DFT results

formula, space group, theory, remark, ΔEf [eV atom⁻¹]
monoclinic ordered CGe0.5Si0.5, No. 12, r²SCAN, -, 0.51
cubic ReTiSr2O6, No. 225, GGA-PBEsol, -, -2.73
orthorhombic Ta4Ti4CN7, No. 38, r²SCAN+rVV10, doubtful: it includes the strain energy of another functional's geometry, -1.50
CdSiN2, R3m, GGA-PBE, -, -0.04